First-principles data

A surface Ru atom (bonded to H and 9 Ru; level with the adsorbate-free surface's top heavy atom; one of 2 alike) beside the adsorbed product of the step Cu(acac)2 → Cu(acac)* + acac* on clean Ru(0001) (surface coverage 0.99 nm⁻²) was studied in r2SCAN+rVV10 (remark: the product may have lower forms), where its Ru-H bond distance equals 2.02 Å, its shortest Ru–Ru bond length equals 2.56 Å and its max. Ru-Ru bond distance equals 2.76 Å.